DFT results

When the (100) surface plane of orthorhombic CdO2Zn in Pmn21 (t_film = 5.1 Å) is calculated with HSE06@PBE, the electron affinity is 4.57 eV.
We ran PBE0@PBE on the (10-10) surface plane of trigonal Ca2F6Pb in P-3m1 (t_film = 3.5 Å) and found that its electron affinity is 2.87 eV.
We ran PBEsol on the (100) surface of CuBiOTe in P4/nmm (8.0 Å film) and found that its electron affinity is 3.73 eV.
When an ultrathin sheet of monoclinic CrPS4 in C2/m (2-layer) is calculated with LDA, the electron affinity is 5.29 eV.
When the (110) surface plane of cubic BrRb in Pm-3m (t_film = 22.4 Å) is calculated with r2SCAN, the electron affinity is 0.75 eV.
We ran HSE06 on the (11-20) surface plane of trigonal Al2NP in P3m1 (t_film = 8.7 Å) and found that its electron affinity is 3.53 eV.
When the (100) surface of SnGeO4 in Cmmm (6.5 Å film) is calculated with WC, the electron affinity is 7.19 eV.
When a (0001) surface slab of MgO3Ti (around 9 angstroms thick, outermost magnesium swapped out for strontium) is calculated with HSE03, the electron affinity is 0.83 eV.
We ran revPBE on the (110) surface of α-CsCl in Pm-3m (11.5 Å film) and found that its electron affinity is 0.89 eV.
We ran WC on an ultrathin sheet of MnPtS3Se (remark: doubtful) and found that its electron affinity is 5.60 eV.
When the (100) surface plane of monoclinic MgO3Si in C2/m (t_film = 12.3 Å) is calculated with PBEsol, the electron affinity is 3.23 eV.
We ran HSE06@PBE on an ultrathin sheet of Cl3IN4Zr4 (remark: doubtful) and found that its electron affinity is 4.11 eV.
We ran PBEsol on the (11-20) surface of PbCdTe2 in R-3m (9.0 Å film) and found that its electron affinity is 4.23 eV.
When the (010) surface of orthorhombic ZnSb in Pbca (7.7 Å film) is calculated with WC, the electron affinity is 3.91 eV.
We ran PBEsol+D3 on the (001) surface plane of tetragonal FLi4N in I41/a (t_film = 9.8 Å) and found that its electron affinity is 0.80 eV.
When the (001) surface plane of rutile (O2Ti) (t_film = 7.4 Å) is calculated with HSE06, the electron affinity is 3.52 eV. Experimentally, O2Ti (rutile, P42/mnm) has an electron affinity of 3.9 eV (approximate).